{"compound": "ZnN2H4Te", "space_group": "P21", "method": "r2SCAN meta-GGA", "electron band mass [m_e]": 0.44}
{"compound": "La3Ag3Si2Ge", "space_group": "P-6", "system": "+0.5% biaxial strain in the (0001) plane", "method": "r2SCAN meta-GGA", "remark": "doubtful", "average DOS within approximately ±0.2 eV of the Fermi level [states/eV per atom]": 0.108}